Computed values

Co(PF3)2* → Co(PF3)* + PF3* on Si-terminated CoSi2(111)
functional: r2SCAN+rVV10//rev-vdW-DF2
remark: the same calculation in rev-vdW-DF2 missed its lab check
activation barrier relative to the adsorbed reactant: 0.88 eV

the reaction HCOOH* → CHOH* + O* on Ru(0001) precovered with 9.8 CO per nm², 1.02 nm² cell
functional: r2SCAN+rVV10//rev-vdW-DF2
remark: the same calculation in rev-vdW-DF2 missed its lab check on clean surfaces' barriers
activation barrier relative to the adsorbed reactant: 1.50 eV
reverse barrier referenced to the products adsorbed separately: 1.53 eV
difference in gas-referenced transition-state energy between the covered and clean surfaces (covered − clean): 0.56 eV